Q: What does optB88-vdW//rev-vdW-DF2 give for EtCp ligand dissociation, Al(CH3CH(CH2)CH3)2(EtCp)* → Al(CH3CH(CH2)CH3)2* + (EtCp)*, on the Al-terminated RuAl(100) surface (remark: the same calculation in rev-vdW-DF2 missed its lab check; an adsorbate's ring lies on the surface, and has nearly left its metal; no saddle, and the path may rise further; the top lies below the separated reactants or products)?
A: The top of the proposed energy profile, referenced to the adsorbed reactant is 0.05 eV.